[r2SCAN+rVV10] CuSeS3 in P1: net magnetic moment μ = 0.00 μ_B/atom
[r²SCAN] CaNF in C2/m: formation energy per atom = -2.42 eV per atom
[HSE06] strontium rhenium oxide (Sr2ReO4) in P4/n: formation energy per atom = -2.36 eV per atom
[r²SCAN] Sr2Pd2O5 in P21/m: V/N = 13.4 A^3/atom
[r²SCAN] Th4ScCoPd14 in C2/m, (11-1) surface: surface energy γ = 1.49 J/m2
[r2SCAN+rVV10] lead indium gallium telluride (Pb2InGaTe5) in Cm: V/N = 36.3 A^3/atom
[r²SCAN] Mn-Zn compound MnZn2 in I4/mmm: modulus of rigidity = 46 GPa, modulus of elasticity = 119 GPa
[r²SCAN] barium nickel arsenide (Ba2NiAs2) in Immm: net magnetic moment μ = 0.00 μ_B/atom
[r2SCAN+DMFT at 600 K with a fixed double counting] TiFeCoSn in F-43m, double counting: fixed, bands: r2scan, kelvin: 600: smaller of the magnetic-ion shares of the valence and conduction band edge states in DMFT, taken as 0 when no gap exists or a wide band sets it = 0.00 %
[r²SCAN] magnesium titanium nitride (Mg3Ti5N4) in P6_3/mmc: net magnetic moment μ = 0.00 μ_B/atom
[r²SCAN] Hf-Fe-Al compound HfFe4Al8 in I4/mmm: V/N = 14.0 A^3/atom
[r²SCAN] Sc-Mg-Cu compound ScMgCu4 in F-43m, (311) surface plane: surface energy γ = 1.59 J/m2
[HSE06] Mn3In2Ga2Al2Te12 in Pmm2: computed bandgap energy = 1.12 eV
[r2SCAN+rVV10] mercury tin sulfide (Hg2SnS4) in P-42m: net magnetic moment μ = 0.00 μ_B/atom
[r2SCAN+rVV10] lanthanum magnesium gallium telluride (LaMgGaTe4) in Ama2: modulus of rigidity = 21 GPa, modulus of elasticity = 52 GPa
[r²SCAN] Ba-Ag-Au compound Ba2AgAu6 in I4/mmm: formation energy per atom = -0.43 eV per atom